First-principles data

Task: estimate the DFT-PBEsol result for ordered Mg₀.₂Cd₀.₈Te (I4̄, tetragonal).
Answer: mean atomic volume 34.0 Å³/atom

Q: What does HSE06+D3(BJ) give for HfZrBr₅Cl (Cm, monoclinic)?
A: The mean atomic volume is 28.8 Å³/atom.